Computed values

Crystal	Symmetry	Functional	Result
kesterite copper magnesium tin sulfide	-	r2SCAN	formation energy -0.7 eV/atom
CaAg2SnPo4	I-42m, No. 121	r2SCAN with spin-orbit coupling	E_inv (r2SCAN, negative for inverted bands) -0.25 eV